We ran LDA on germanium substituting for tantalum in TaSi2 (tantalum disilicide) (space group P3_112, No. 151) (sublattice concentration 1/9) (remark: doubtful: it includes the strain energy of another functional's geometry) and found that its substitution energy is 4.4 eV.